Calculated properties

an O vacancy near the interface of GeO2 on Ge(001), 3.5 Å into the amorphous GeO2 from interface 2, at a site bonded to 2 Ge
functional: r2SCAN
remark: one site in one model; shallow levels aren't counted
defect charge stable across the Ge bandgap: 0.00 e

dangling bond on a Ge atom back-bonded to three Ge atoms, with H added, near the interface between Al2O3 and Ge(001), interface 2 (lower Ge(001) face in contact with Al2O3), 0.5 Å into the Ge
functional: HSE06
remark: one site in one model; shallow levels aren't counted; a lower structure may be missing
defect charge stable across the Ge bandgap: 0.00 e

H-terminated Ge dangling bond (Ge2O≡Ge-H) near the HfO2/Ge(001) interface, interface 2 (lower Ge(001) face in contact with HfO2), 0.3 Å into the Ge
functional: HSE06
remark: one site in one model; shallow levels aren't counted; a lower structure may be missing
defect charge stable across the Ge bandgap: 0.00 e